First-principles data

At the r2SCAN+rVV10 on rev-vdW-DF2 geometries level, an ordered monolayer of the sulfonic acid C6H6O3S (R-SO3H → RSO3* + H*, R = phenyl, H* on a surface anion) on bare α-Al$_2$O$_3$(1$\bar{1}$02) slab (2.74 molecules per nm², 2 per cell) (remark: this kind of calculation missed its lab check; such changes were mostly too negative) shows a work function shift ΔΦ on coating (vacuum-level step, excluding band bending) of -0.78 eV.
According to optB88-vdW on rev-vdW-DF2 geometries, an ordered monolayer of the carboxylic acid C12H24O3 (R-COOH → RCOO* + ½ H2, R = 11-hydroxyundecyl) on bare (111)-oriented nickel surface (5.5 molecules per nm², 2 per cell) (remark: this kind of calculation missed its lab check; such changes were mostly too negative; noisy by about 0.05 eV) has a work function shift relative to the uncoated surface of -1.63 eV.
According to r2SCAN+rVV10 on rev-vdW-DF2 geometries, an ordered monolayer of the phosphonic acid C6H6F9O3P (R-PO(OH)2 → RPO3H* + H*, R = 1H,1H,2H,2H-perfluorohexyl, H* on a surface anion) on uncoated rutile-phase TiO$_2$(110) (2.09 molecules per nm², 2 per cell) (remark: this kind of calculation missed its lab check; sensitive to the slab's thickness; such changes were mostly too negative) has a work function shift ΔΦ on coating (vacuum-level step, excluding band bending) of 0.01 eV.
At the r2SCAN+rVV10 on rev-vdW-DF2 geometries level, an ordered monolayer of the alkyne C10H18 (R-C≡CH → RCC* + ½ H2, R = octyl) on bare (111)-oriented silver surface (5.56 molecules per nm², 2 per cell) (remark: this kind of calculation missed its lab check; such changes were mostly too negative) shows a work function shift relative to the uncoated surface of -1.76 eV.
According to r2SCAN+rVV10 on rev-vdW-DF2 geometries, an ordered monolayer of the carboxylic acid C7H5F9O2 (R-COOH → RCOO* + H*, R = 1H,1H,2H,2H-perfluorohexyl, H* on a surface anion) on uncoated rutile-phase SnO$_2$(110) (2.33 molecules per nm², 1 per cell) (remark: this kind of calculation missed its lab check; sensitive to the slab's thickness; such changes were mostly too negative) has a work function shift ΔΦ on coating (vacuum-level step, excluding band bending) of -0.87 eV.
According to r2SCAN+rVV10 on rev-vdW-DF2 geometries, an ordered monolayer of the thiol C10H5F17S (R-SH → RS* + ½ H2, R = 1H,1H,2H,2H-perfluorodecyl) on bare (110)-oriented copper surface (3.72 molecules per nm², 2 per cell) (remark: this kind of calculation missed its lab check; without the metal adatoms that real thiolates bind; such changes were mostly too negative; a thicker slab binds a little more weakly) has a work function shift relative to the uncoated surface of 0.81 eV.
At the optB88-vdW on rev-vdW-DF2 geometries level, an ordered monolayer of the thiol C12H23F3S (R-SH → RS* + H*, R = 12,12,12-trifluorododecyl, H* on a surface anion) on clean AlN(10$\bar{1}$0) (3.24 molecules per nm², 1 per cell) (remark: this kind of calculation missed its lab check; such changes were mostly too negative) shows a work function shift ΔΦ on coating (vacuum-level step, excluding band bending) of -0.01 eV.
According to r2SCAN+rVV10 on rev-vdW-DF2 geometries, an ordered monolayer of the alcohol C4H10O (R-OH → RO* + ½ H2, R = butyl) on bare (111)-oriented aluminum surface (4.15 molecules per nm², 2 per cell) (remark: this kind of calculation missed its lab check; such changes were mostly too negative; a thicker slab binds a little more weakly) has a work function shift relative to the uncoated surface of -1.94 eV.
At the r2SCAN+rVV10 on rev-vdW-DF2 geometries level, an ordered monolayer of the carboxylic acid C11H5F17O2 (R-COOH → RCOO* + ½ H2, R = 1H,1H,2H,2H-perfluorodecyl) on bare (111)-oriented iridium surface (2.62 molecules per nm², 1 per cell) (remark: this kind of calculation missed its lab check; such changes were mostly too negative) shows a work function shift relative to the uncoated surface of -1.01 eV.
At the rev-vdW-DF2 level, an ordered monolayer of the alcohol C12H26O (R-OH → RO* + H*, R = dodecyl, H* on a surface anion) on uncoated rutile-phase GeO$_2$(110) (3.74 molecules per nm², 2 per cell) (remark: this kind of calculation missed its lab check; sensitive to the slab's thickness; such changes were mostly too negative; protons moved, so the layer isn't quite the equation's product) shows a work function shift ΔΦ on coating (vacuum-level step, excluding band bending) of -2.29 eV.
According to BEEF-vdW on rev-vdW-DF2 geometries, an ordered monolayer of the phosphonic acid C11H23O3P (R-PO(OH)2 → RPO3H* + H*, R = undec-10-enyl, H* on a surface anion) on bare ZnO(10$\bar{1}$0) in the wurtzite structure (2.39 molecules per nm², 2 per cell) (remark: this kind of calculation missed its lab check; such changes were mostly too negative; protons moved, so the layer isn't quite the equation's product) has a work function shift ΔΦ on coating (vacuum-level step, excluding band bending) of 0.14 eV.